Computed values

K₂PbSnGeSe₄ (space group Cm) by LDA (remark: doubtful: it includes the strain energy of another functional's geometry) -> energy of mixing from K2PbSn2Se4 and K2PbGe2Se4 in the C2/m structure -3.253 meV/atom